Simulation summary

[v2-sregTM] MnAlSi(001) in P4/nmm, d_slab = 5.7 Å (remark: doubtful): net spin moment = 0.7 μB per atom
[PBEsol] Mg₃V₂O₈ (magnesium orthovanadate) in Cmce, Co_{V}, 1 out of 4: computed energy of the lowest unoccupied state relative to the highest occupied state = 0.644 eV
[r2SCAN] TaCo₂P₂ in P-3m1, As_{P}, 1 out of 12: density of states within about 0.4 eV of the Fermi energy = 0.543 states/eV per atom
[vdW-DF2] Al4Ni in C2/m: computed band gap = 0.0 eV
[HSE06+D3] SiSTe in P2₁/c, sheet, 2 monolayers: ionization potential (IP) = 6.2 eV
[mBJ] CaAu₂SiS₄ in I222: energy at which optical absorption first reaches 10 per micrometre = 3.477 eV, reflectance (589 nm) = 18.10 %, index of refraction at 589 nm = 2.481, extinction coefficient k at 589 nm = 0.000, index of refraction at 193 nm = 2.254, extinction coefficient k at 193 nm = 1.372
[LDA] ordered Rb₀.₄Na₀.₆Br in C2/m: computed band gap = 3.6 eV
[PBEsol] Th₃Sb₄ in I-43d, neutral Hᵢ, supercell size: 28 atoms, chemical potential limit: Sb-rich (remark: doubtful): energy of formation = 0.4 eV
[GAM] ordered Cd₀.₆₂₅Hg₀.₂₅Zn₀.₁₂₅S in P1, neutral Cdᵢ, 32-atom supercell, elemental reference states (remark: doubtful: it includes the strain energy of another functional's geometry): energy of formation = 1.8 eV
[PET-MAD-S 1.6 (machine-learned potential)] Cs₂RuO₂Cl₄ in I4/mmm: average volume per atom = 29 A^3/atom
[r2SCAN] WAs in I41md, (110) surface, 7.1 Å film: work function φ = 4.5 eV
[PET-OMAD-S (machine-learned potential)] CaHSBr in P6₃mc: average volume per atom = 25 A^3/atom
[r2SCAN] Sc₂S₃ (scandium(III) sulfide) in R-3, neutral V_{Sc} (site 3 of 3), 30 atoms per supercell (remark: doubtful: the moment doesn't fit the electron count, so bands are partly filled on this k-mesh): M_tot per cell = 2.751 μ_B, largest on-site spin moment = 0.385 μ_B
[EAM (force field)] Ni₄Al in Imma: average volume per atom = 11 A^3/atom
[PBEsol] Ti₆CuGa₂ in P-62m: ΔH_f = -0.3 eV/atom
[r2SCAN] LaPd₆Te₂(100) in I4mm, d_slab = 8.2 Å: mean NN distance = 2.687 Å, film thickness t from the outermost nuclear positions = 6.860 Å, closest atom–atom distance = 2.566 Å
[PBEsol] Zr3VIn2C2 in P3m1, B substituting for C (next to 3 V and 3 Zr), 1 in 8: density of states within about 0.4 eV of the Fermi energy = 0.452 states/eV per atom, spin polarization near the Fermi level = 2.40 %, M_tot per cell = 0.624 μ_B, largest on-site spin moment = 0.193 μ_B
[BLYP] RuB (ruthenium monoboride) in Immm, Fe_{Ru}, x_Fe = 25%: density of states within about 0.4 eV of the Fermi energy = 0.414 states/eV per atom
[HSEsol+SOC] SrRhZn(110) in Pnma, d_slab = 7.7 Å: work function φ = 2.8 eV
[vdW-DF3-opt2] Ti₈N₃O in C2/m, Se_{N} (site 1 of 2), 1 out of 9: density of states within about 0.4 eV of the Fermi energy = 0.714 states/eV per atom
[r2SCAN] Ga₈N₂As₃PSb₂ in C2: electron effective mass m* = 0.07 mₑ
[rVV10] SnGe3S2Se2 in Cm, neutral Li interstitial, 32-atom cell, from the pure elements: energy of formation = -0.3 eV
[vdW-DF2] KFeMo₂O₈ in P-3m1, neutral V_{O} (1-fold site), 36 atoms per supercell (remark: doubtful): M_tot per cell = 13 μ_B, largest on-site spin moment = 3.822 μ_B
[LDA] IrN₂ (iridium pernitride) in P2₁/c (remark: doubtful: it includes the strain energy of another functional's geometry): ΔH_f = -0.3 eV/atom
[HSE06] ordered Sn₀.₁₂₅Ge₀.₂₅Si₀.₆₂₅ in Amm2, Sb_{Sn}, x_Sb = 12.5%: computed largest eigenvalue gap in the neighborhood of the Fermi level = 0.359 eV, computed energy of the lowest unoccupied state relative to the highest occupied state = 0.000 eV
[PBEsol] Ca2AlSi in Amm2, (010) surface, 15.5 Å film: density of states within about 0.2 eV of the Fermi energy = 0.500 states/eV per atom
[LDA] NbMo2Pt4Al4 in Cm, neutral Mo vacancy (next to 6 Al and 6 Pt), 33-atom cell (remark: doubtful: the average over energy may be far from the value at the Fermi level itself, and can even change the other way): density of states within about 0.4 eV of the Fermi energy = 0.573 states/eV per atom
[r2SCAN] AlNbC₂ in R-3m: ΔH_f = -0.2 eV/atom
[HSE06] Rb₂TiCl₄Br₂(100) in I4/mmm, d_slab = 7.1 Å: ionization potential (IP) = 7.6 eV
[LDA] TiWCu in P4/nmm, (100) surface, 7.8 Å film (remark: doubtful: it includes the strain energy of another functional's geometry): γ_surf = 3.1 J/m²
[EAM (force field)] Au₈Al(101) in I4/mmm, d_slab = 10.8 Å: γ_surf = 1.1 J/m²
[PBEsol] Ni₈ZnSi₂(001) in Immm, d_slab = 5.3 Å: work function φ = 5.0 eV